First-principles data

Task: estimate the rev-vdW-DF2 result for Pt_S point defect in suspended monolayer 1T-HfS2 (remark: a lower bound, as the guest's own compounds aren't counted; not checked against measurements).
Answer: neutral dopant formation energy in Hf-rich conditions with fcc Pt as the dopant reference -0.16 eV and neutral dopant formation energy in S-rich conditions with fcc Pt as the dopant reference 2.20 eV

Q: What does rev-vdW-DF2 give for the Zr_Mo+O_S complex, two substituents on neighbouring sites, in isolated free-standing monolayer 2H-MoS2 (remark: a lower bound, as the guest's own compounds aren't counted; not checked against measurements)?
A: The defect formation energy (DFE) at q = 0, Mo-rich, with Zr relative to hcp Zr and O relative to O2 gas is -3.49 eV and the defect formation energy (DFE) at q = 0, S-rich, with Zr relative to hcp Zr and O relative to O2 gas is -4.83 eV.

Q: What does rev-vdW-DF2 give for S-site Mg in free-standing 2H-WS2 single layer (remark: a lower bound, as the guest's own compounds aren't counted; not checked against measurements)?
A: The zero-charge defect formation energy, tungsten-rich growth conditions, bulk hcp Mg as reference phase is 2.17 eV and the zero-charge defect formation energy, sulfur-rich growth conditions, bulk hcp Mg as reference phase is 3.41 eV.